Calculated properties

crystal	case	theory	remark	smallest principal value of the zero-frequency dielectric tensor	intermediate principal component of the diagonalized static dielectric tensor	maximum principal static relative permittivity
a (001) superlattice of anatase TiO2 and HfO2	2 and 2 cation planes in turn, stress-free, space group P21/m, the ideal anatase cell's axes a ≤ b, single domain at 0 K and fixed strain	DFT-LDA	the same calculation in r2SCAN+rVV10 missed its lab check	12.9	30.6	41.8
perovskite SrTiO3 with 7 Sn for Ti in 8 formula units	one quasi-random cell, stress-free, space group P-1, pseudocubic axes a ≤ b ≤ c, single domain at 0 K and fixed strain	GGA-PBEsol	the same calculation in r2SCAN+rVV10 missed its lab check; omits the quantum motion that keeps real SrTiO3 non-polar	20.4	21.9	24.6
(Y, Cl) co-doped rutile TiO₂ with 2 Y replacing Ti and 2 Cl replacing O in 8 formula units	lowest arrangement found, stress-free, space group Imma, the ideal rutile cell's axes a ≤ b, single domain at 0 K and fixed strain	GGA-PBEsol	the same calculation in r2SCAN+rVV10 missed its lab check; undoped rutile TiO2 comes out much too soft	33.4	41.9	119
perovskite SrTiO3 with 1 Hf for Ti in 4 formula units	(110) film at -2% biaxial strain, space group P1, pseudocubic axes a ≤ b, single domain at 0 K and fixed strain	r²SCAN+rVV10 with PBEsol's Born charges and ε∞	this method missed its lab check; for one orientation of the dopants; the cell is polar, so this may be a frozen ferroelectric's response; omits the quantum motion that keeps real SrTiO3 non-polar	67.0	95.7	253
perovskite BaTiO₃:Zr (6 Zr_Ti per 8 f.u.)	one quasi-random cell, stress-free, space group Cmc21, pseudocubic axes a ≤ b ≤ c, single domain at 0 K and fixed strain	GGA-PBEsol	the same calculation in r2SCAN+rVV10 missed its lab check; the cell is polar, so this may be a frozen ferroelectric's response	48.0	127	141
anatase TiO2 with 1 Mg for Ti and 1 interstitial Mg in 8 formula units	lowest arrangement found, stress-free, space group P1, the ideal anatase cell's axes a ≤ b, single domain at 0 K and fixed strain	r²SCAN+rVV10 with PBEsol's Born charges and ε∞	this method missed its lab check; the cell is polar, so this may be a frozen ferroelectric's response	20.9	37.6	60.0
perovskite-type SrTiO₃ co-doped on the Sr sublattice with 1 Bi and 1 Na per 4 formula units	minimum-energy configuration among those sampled, fully optimized, Pm symmetry, a ≤ b ≤ c in pseudocubic notation, monodomain, clamped-cell response at 0 K	GGA-PBEsol	the same calculation in r2SCAN+rVV10 missed its lab check; the cell is polar, so this may be a frozen ferroelectric's response; omits the quantum motion that keeps real SrTiO3 non-polar	31.1	80.2	95.1
B1 MgO with 4 substitutional Be on the Mg sublattice per 16-formula-unit supercell	one quasi-random cell, (001) film at 0% biaxial strain, space group P1, pseudocubic axes a ≤ b, single domain at 0 K and fixed strain	DFT-LDA	the same calculation in r2SCAN+rVV10 missed its lab check; r2SCAN+rVV10 misses the rise in permittivity seen in real (Be,Mg)O films	8.74	9.04	11.6
perovskite SrTiO3 with 1 Si for Ti in 8 formula units	stress-free, space group R-3, pseudocubic axes a ≤ b ≤ c, single domain at 0 K and fixed strain	GGA-PBEsol	the same calculation in r2SCAN+rVV10 missed its lab check; a very soft mode makes the permittivity uncertain along one axis; functionals disagree over twofold along one direction; omits the quantum motion that keeps real SrTiO3 non-polar	590	590	840
rutile-structured TiO₂	(111) film clamped to the lattice of RhO2, space group C2/m, the ideal rutile cell's axes a ≤ b, single domain at 0 K and fixed strain	r²SCAN+rVV10 with PBEsol's Born charges and ε∞	this method missed its lab check; its symmetry isn't settled; undoped rutile TiO2 comes out much too soft	84.6	214	383
anatase-type TiO₂ containing 1 oxygen vacancy and 2 Ti-site La for every 12 formula units	lowest in energy of the arrangements tried, relaxed to σij = 0, P1 space group, ideal anatase frame with a ≤ b, one domain, fixed-strain response at 0 K	DFT-LDA	the same calculation in r2SCAN+rVV10 missed its lab check; the anatase cell is partly reconstructed	21.2	25.8	28.9
rutile-structured TiO₂ with Ti-site Zr substitution (1 in 8 f.u.)	(101) film coherently strained to RuO₂, space group P1̄, ideal rutile axes, single domain, T = 0 K, constant strain	GGA-PBEsol	the same calculation in r2SCAN+rVV10 missed its lab check; a very soft mode makes the permittivity uncertain normal to the film; functionals disagree on whether it's polar; for one orientation of the dopants; undoped rutile TiO2 comes out much too soft	119	147	540